Computed values

clean Mo(110) vs. a-Si3N4 bearing 4.3 NH2/nm² and 4.3 NH/nm², initial uptake of MoCl5 after the inhibitor 1-octanethiol (100 Pa; a full layer wherever it stays), at 10 Pa precursor | transition-state theory on r2SCAN+rVV10 (no better than guessing on published processes) (remark: this method missed its lab check on sticking probabilities; first steps on ideal surfaces, not a film's selectivity; one patch of a glass that a learned potential made; the slab has a lower form; this approach missed its lab check on selectivity; uptake on Mo(110) is rough; uptake on Si3N4 may be too high) | log10 of the relative uptake rate on Mo(110) versus Si3N4 at 250 °C: -19.2 | log10 of the relative uptake rate on Mo(110) versus Si3N4 at 400 °C: -15.9 | log10 of the relative uptake rate on Mo(110) versus Si3N4 at 550 °C: -13.3